Simulation summary

We ran BEEF-vdW on rescaled rev-vdW-DF2 geometries on the IrAl(110) slab with one Ti atom substituted at the Ir site 4.4 Å below its Al/Ir-terminated surface (remark: the same calculation in rev-vdW-DF2 missed its lab check on pure metals) and found that its Ti-for-Ir substitution energy vs. solid titanium and iridium is 1.62 eV.

When Ga/Gd co-substituted wurtzite AlN with cation-site fractions of 12.5% Ga and 12.5% Gd (zero stress, one Al₃₆Ga₆Gd₆N₄₈ special quasirandom structure (SQS)) is calculated with PBEsol (remark: not checked against measurements), the lattice parameter a is 3.209 Å and the unit-cell dimension along the c axis is 5.113 Å.

We ran LAK on r2SCAN geometries on a Zn atom (neighbours O at 1.93, 1.99, 2.02 and 2.10 Å; H at 1.90 Å; nearest metal Zn at 2.89 Å; 1.9 Å from the defect) at interstitial H (charge 0; as H on metal; nearest metals Zn at 1.7 Å, Zn at 1.9 Å, In at 2.7 Å, Ga at 3.1 Å and In at 3.3 Å) in amorphous In-Ga-Zn oxide (In:Ga:Zn = 3:1:2) (remark: a learned potential made the glass; the structure isn't a minimum in HSE06; this form is never the stable one in HSE06) and found that its Ns↑ − Ns↓ in the atom's PAW sphere is -0.009 electrons, its p contribution to the atom's net spin in its projector augmented-wave (PAW) sphere is -0.001 electrons and its on-site d spin population (PAW sphere) is 0.041 electrons.

We ran HSE06-D3(BJ)//r2SCAN+rVV10 on the reaction TiI4 → TiI3* + I* (opening one of the surface's Si-Si bonds) on Si(100)-(2×1) with two H per dimer, one on each dimer atom (1.18 nm² of surface per supercell) (remark: not checked against measurements) and found that its energy change of reaction from isolated reactants to adsorbed products is -0.04 eV.